Calculated properties

- Sc₂Si₄Zr₃ (P2₁/c): DFT (r2SCAN) ρλ figure of merit along the worst transport axis 28.8 ×10⁻¹⁶ Ω m²
- Y3Mg2Pd2 (Cmmm): DFT (r2SCAN) ρλ figure of merit along the worst transport axis 26.2 ×10⁻¹⁶ Ω m², spin polarisation of the current -12 %
- Cu2AuSiS4 (I-42m): DFT (r2SCAN) ρλ figure of merit along the worst transport axis 33.4 ×10⁻¹⁶ Ω m²
- Al₂Pt₂Sr (I4/mmm): DFT (r2SCAN) ρλ figure of merit along the worst transport axis 27.3 ×10⁻¹⁶ Ω m²